First-principles data

When a film of Fm$\bar{3}$m ScSb (100) on P6$_3$cm YInO$_3$ (10$\bar{1}$0) is calculated with r2SCAN+rVV10, the minimum interfacial distance is 1.91 Å and the interface dipole is 0.76 eV.
We ran r2SCAN+rVV10 on P-3m1 Ti2O(0001) on F-43m CdSe(111)A and found that its minimum interfacial distance is 2.41 Å and its interface dipole is 1.14 eV.
We ran r2SCAN+rVV10 on a film of R$\bar{3}$m Bi$_3$Se$_4$ (0001) on Fd$\bar{3}$m La$_2$Hf$_2$O$_7$ (110) and found that its minimum interfacial distance is 2.98 Å and its interface dipole is 0.02 eV.
When a film of P6/mmm AlB$_2$ (10$\bar{1}$1) on F$\bar{4}$3m BN (110) is calculated with r2SCAN+rVV10, the minimum interfacial distance is 1.55 Å and the interface dipole is -0.63 eV.
We ran r2SCAN+rVV10 on a film of F$\bar{4}$3m CuBr (100) on I$\bar{4}$2d ZnGeAs$_2$ (100), lattice match 2 and found that its minimum distance across the interface is 2.28 Å.
We ran r2SCAN+rVV10 on P63/mmc Ho(10-11) on P3221 CaIr2P2(10-10) and found that its minimum interfacial distance is 2.65 Å and its interface dipole is -0.09 eV.
When P6422 TaSi2(10-10) on Pnma Ca3AsN(100) is calculated with r2SCAN+rVV10, the minimum interfacial distance is 1.96 Å and the interface dipole is 2.68 eV.
We ran r2SCAN+rVV10 on a film of P$\bar{6}$m2 MoC (11$\bar{2}$0) on Pbcn CaNb$_2$O$_6$ (100) and found that its minimum interfacial distance is 2.23 Å and its interface dipole is 3.77 eV.